DFT results

crystal	symmetry	case	theory	remark	result
hexagonal AlRhTh	#189	-	SevenNet-0 (machine-learned potential)	-	bulk modulus 121 GPa
orthorhombic HfGeTe₄	#36	-	PET-OMAD-S (machine-learned potential)	-	formation energy -0.5 eV per atom
rhombohedral ZnCdMg₂O₄	#160	Cu_Zn center, 1/4 substitution	DFT-PBE	-	net spin moment of the cell 0.998 μB; largest spin moment on one atom 0.576 μB
strontiofluorite (strontium difluoride)	-	(3 1 1) face, 10.6 Å slab	WC	-	calculated band gap 5.8 eV
monoclinic Bi₇Sb	#6	middle one of the dopant pairs	DFT (LDA)	doubtful: it includes the strain energy of another functional's geometry	interaction energy of the pair (negative for attraction) -0.012 eV
hexagonal actinium mononitride	#186	(101̄0) face, 7.3 Å slab	DFT-r2SCAN	-	ionization energy 2.0 eV
TiAl2	Cmmm	Sc substituting for Ti, 1 in 12	DFT-PBE	-	lattice constant a 3.953 Å; lattice constant b 12.20 Å; lattice constant c 4.014 Å; mean distance from the doped site to its 12 nearest neighbours 2.880 Å; change in volume per atom 1.090 %
Li2TaSbO6	R-3	-	HSE06@PBE	-	calculated smallest direct gap 5.051 eV
Al4PAs2Sb	R3m	(11-20) surface, 8.1 Å film	DFT-PBEsol	-	electron affinity 4.4 eV
Cs2Au2I3Br3	Fmm2	-	HSE06@PBE	-	calculated band gap 1.0 eV
W2Ta2S3Te4Se	P3m1	-	DFT-r2SCAN	doubtful: it includes the strain energy of another functional's geometry	energy of mixing from W2Ta2S3Se5 and W2Ta2S3Te5 in the P3m1 structure 15.51 meV/atom
tetragonal Pb₂Mn₂Ca	#139	(1 0 0) face, 6.8 Å slab	DFT-PBE	not the ground state	mean distance to the nearest neighbour 2.768 Å; distance between the film's outermost nuclei 4.941 Å; shortest distance between two atoms 2.642 Å
PbO-type ferrous telluride	-	-	DFT (LDA)	-	magnetic moment 1.0 μB per atom
monoclinic Pt₂SnS₂Se₄	#5	free-standing 2D crystal, 2-layer stack	DFT-PBEsol	-	electron affinity 4.5 eV
trigonal Zr₂TiN₃	#164	-	DFT-PBE	-	density of states within about 0.4 eV of the Fermi level 0.362 states/eV per atom
cubic AlCuCo	#216	(1 1 0) face, 5.8 Å slab	DFT (LDA)	doubtful: it includes the strain energy of another functional's geometry	surface energy 1.7 J/m²
C	Ia-3	Ga substituting for C, 1 in 32	SevenNet-0 (machine-learned potential)	-	substitution energy 4.6 eV
monoclinic InCu₂LaO₄	#12	-	DFT (LDA)	doubtful	hole mass (harmonic mean over directions) 2.885 m_e
tetragonal ordered Ge₀.₅Si₀.₅O₂	#113	V_Si⁰ center, simulation box of 24 atoms	DFT-PBEsol	doubtful: the moment doesn't fit the electron count, so bands are partly filled on this k-mesh	net spin moment of the cell 3.655 μB; largest spin moment on one atom 0.361 μB
hexagonal Hg₃Li	#194	V_Li⁰ center, +1.2% biaxial strain in the (0001) plane, 24-atom supercell	DFT-PBEsol	-	density of states within about 0.4 eV of the Fermi level 0.297 states/eV per atom
triclinic VTi₃O₈	#1	neutral vanadium self-interstitial, simulation box of 36 atoms	DFT-r2SCAN	-	net spin moment of the cell 8 μB; largest spin moment on one atom 1.744 μB
orthorhombic AuK₃Ge₄	#59	(1 0 0) face, 16.4 Å slab	DFT-PBEsol	-	mean distance to the nearest neighbour 2.799 Å; distance between the film's outermost nuclei 15.80 Å; shortest distance between two atoms 2.539 Å
orthorhombic ordered Sn₀.₅Ge₀.₅Se	#26	free-standing 2D crystal, 2-layer stack	rVV10	doubtful	electron affinity 4.2 eV
tetragonal Al₂CuAg	#99	-	SCAN	doubtful	mean Fermi velocity 7.896 10⁵ m/s